Within r2SCAN+rVV10, the reaction MeOH → OMe* + H* (dissociative adsorption) on bare InAs(110) surface (in-plane supercell area 1.57 nm²) is found to have a zero-point vibrational energy (ZPVE) correction to the barrier height, measured from the adsorbed state of -0.18 eV, a zero-point correction to E_TS, with the separated reactants as the zero of energy of -0.13 eV, a ZPE(adsorbed state before reaction) − ZPE(separated reactants) of 0.05 eV and a ZPE contribution to the overall reaction energy, from the separated reactants to the product of -0.09 eV.

Within RPA@PBEsol//r2SCAN+rVV10, the reaction HCl(g) → HCl(surface, split or whole) on α-quartz SiO2(10-10) with 7.6 vicinal silanols per nm², after adsorbing 0.8 HCl per nm² (1.31 nm² slab cell) (remark: not checked against measurements) is found to have a mean energy change of the reaction on going from zero to this coverage of -0.21 eV.